formula & symmetry & system & theory & result \\
\hline
tetragonal FeLiP & #129 & +4.5% uniaxial strain parallel to [110] & TPSS & N(E) within ~0.2 eV of EF 0.491 states/eV per atom \\
monoclinic Ag3Cu3Sn2 & #6 & -3% (001) biaxial strain, out-of-plane dimension fixed & PBEsol & N(E) within ~0.2 eV of EF 0.239 states/eV per atom; energy relative to the unstrained structure 25.81 meV per atom; mean in-plane normal stress in the tension-positive convention -9.078 GPa \\
HfTi3O8 & Cmmm & -1% biaxial strain in the (001) plane & HSE06 & theoretical band gap 3.54 eV \\
monoclinic HfN6Ti5 & #12 & +0.8% equibiaxial strain in (010) & RPBE & atomic volume 10.4 A^3/atom \\
monoclinic Nb7Ti & #10 & - & PBE & N(E) within ~0.2 eV of EF 1.538 states/eV per atom \\
trigonal FePd2 & #164 & - & PBE & magnetic moment 1.22 μ_B/atom \\
InGa3N4 & P-43m & - & LDA & lowest optical phonon frequency at Γ (imaginary shown as negative) 151.7 cm^-1 \\
rutile stannic oxide & - & shear strain of +3.6% between the [100] and [001] directions & AM05 & lowest optical phonon frequency at Γ (imaginary shown as negative) 46.29 cm^-1 \\